formula  functional  remark  result
the reaction Co(cyclo[CCHCHCHCH])(Cp)* → Co(Cp)* + cyclo[CCHCHCHCH]* on Co/Si-terminated CoSi(100)  rev-vdW-DF2  -  Co-C bond length in the transition state (breaking bond) 2.55 Å; magnitude of the TS imaginary frequency with the slab atoms held fixed 48 cm-1; net Bader charge of the adsorbate at the transition state -0.83 e; ZPE correction to the forward barrier -0.01 eV
reaction CoO(Cp)* → CoO* + (Cp)* on Co(0001)  rev-vdW-DF2  the saddle has no imaginary mode on a rigid slab; the barrier may be far too high, as the path may not begin at the reactant's lowest pose  Co-C bond length in the transition state (breaking bond) 3.44 Å; net Bader charge of the adsorbate at the transition state -1.17 e; ZPE correction to the forward barrier -0.13 eV
reaction Co(CH3CH(CH2)CH3)Cl* + H* → CoCl* + CH3CH(CH3)CH3* on Al/Co-terminated CoAl(110)  rev-vdW-DF2  -  Co-C bond length in the transition state (breaking bond) 2.00 Å; C–H distance in the transition state, forming bond 1.69 Å; magnitude of the TS imaginary frequency with the slab atoms held fixed 664 cm-1; net Bader charge of the adsorbate at the transition state -0.76 e; ZPE correction to the forward barrier 0.02 eV
reaction Co(EtCp)2* → Co(EtCp)* + (EtCp)* on Si-terminated CoSi2(111)  rev-vdW-DF2  the saddle is mainly another motion than the bond's breaking  Co-C bond length in the transition state (breaking bond) 2.08 Å; magnitude of the TS imaginary frequency with the slab atoms held fixed 112 cm-1; net Bader charge of the adsorbate at the transition state -0.17 e; ZPE correction to the forward barrier -0.14 eV